Calculated properties

## CpH adsorbed on bare Mo(110), molecularly adsorbed at 0.89 per nm²
vdW-DF2 results
shortest bond from adsorbate C to surface Mo: 2.35 angstrom

## butanal adsorbed on bare β-Mo2N(001), molecularly adsorbed at 0.69 per nm²
rev-vdW-DF2 results
remark: the surface is metastable, as it has a lower form
shortest bond from adsorbate C to surface Mo: 2.23 angstrom

## CO adsorbed on Si-terminated hexagonal MoSi2(10-11)
rev-vdW-DF2 results
shortest C–Mo bond length between adsorbate and surface: 2.03 angstrom
internal C-O bond length of the adsorbate: 1.16 angstrom